DFT results

| Formula | Space group | Theory | Atomic volume [Å³ per atom] |
|---|---|---|---|
| Cd1 Rh2 Se4 | Fd-3m, #227 | r²SCAN | 21.9 |